CuGeBiTe (R3m) by DFT (r2SCAN) -> formation energy 0.02 eV/atom
PbC2Si5 (Cm) by DFT (PBEsol) -> formation energy 0.40 eV/atom
InGa2B2P5 (R3m) by PET-MAD-S 1.6 (machine-learned potential) -> formation energy -0.15 eV/atom
ZnIn2SnO6 (R3), +1.2% uniaxial strain along [0001] by DFT (PBEsol) (remark: doubtful) -> mean electronic relative permittivity 5.014, long-wavelength refractive index (mean over directions) 2.239
CsK2Br3 (Immm), at 4 GPa by rev-vdW-DF2 -> volume 33.8 Å³/atom
In2Ga2AlP5 (R3m) by AM05 -> volume 22.3 Å³/atom
Co3Nb2O8 (P-1) by DFT (r2SCAN) (remark: without LO-TO splitting) -> highest zone-center phonon frequency 782 cm-1
CoGe2 (Pnnm) by DFT (PBEsol) -> density of states within about 0.2 eV of the Fermi level 0.507 states/eV per atom, Drude plasma energy (mean over directions) 4.479 eV, resistivity times mean free path, ρλ (mean over directions) 12.99 10⁻¹⁶ Ω m²
W8Pd (I4/mmm) by EAM (force field) -> volume 16.1 Å³/atom
In3Tl3AlAs7 (R3m) by DFT (r2SCAN) -> volume 28.5 Å³/atom
Sc6TaSbO2 (Fm-3m) by DFT (r2SCAN) -> density of states within about 0.2 eV of the Fermi level 1.183 states/eV per atom
Ta3NbCo4Ge4 (P-43m) by SevenNet-0 (machine-learned potential) -> transverse speed of sound in a polycrystal 1.614 km/s, elastic Debye temperature 216.8 K
ThNBr (P4/nmm) by DFT (PBEsol) (remark: doubtful: it relaxed to a cell whose proportions differ from the given one's by over 8%) -> volume 20.6 Å³/atom
CsBaP (P4/nmm) by DFT (PBEsol) -> elastic Debye temperature 134.6 K
NaSrAt3 (P63/mmc), at 3 GPa by DFT (PBEsol) (remark: without LO-TO splitting) -> highest zone-center phonon frequency 195 cm-1
Cd3FeCu2O6 (C2/m) by HSE12s (remark: doubtful) -> computed band gap 0.32 eV